orthorhombic Cs2AgVS4 [Fddd, No. 70] by an optimally tuned hybrid (PBE-based) -> optimally tuned short-range exact-exchange fraction 30.6 %, spread Ω of the Wannier function used in the optimal tuning 7.91 Å²